With RPBE ΔSCF on r²SCAN+rVV10 geometries, we obtain for a surface Ti atom (bonded to 5 N, and to Si of the adsorbate; level with the adsorbate-free surface's top heavy atom) beside the adsorbed product of the step SiMe2(NMe2)2 → SiMe2(NMe2)* + NMe2* on bare TiN(100) (coverage 0.86 per nm²) (remark: its lab check passed, but had no case like this; the product may have lower forms) a core-level Ti 2p3/2 binding-energy shift (relative to the substrate's own line) of -0.02 eV.